compound	case	functional	magnetization integrated over the atomic spheres of the GeCl at 171.98 fs [Bohr magnetons]	magnetization integrated over the atomic spheres of the GeCl at 215.7 fs [Bohr magnetons]
(2×1)-reconstructed Si₀.₅Ge₀.₅(100) surface with every dimer atom capped by a single Cl	recoil ejection of GeCl from the surface, kick along the outward normal to the group GeCl as a whole, which has 2 Ge-Ge and 1 Ge-Si bonds to the surface and whose Ge lies 2.05 Å below the highest atom, 1.22 nm² cell at 0 K, one trajectory after a recoil of 7.011 eV	r2SCAN molecular dynamics	0.00	0.29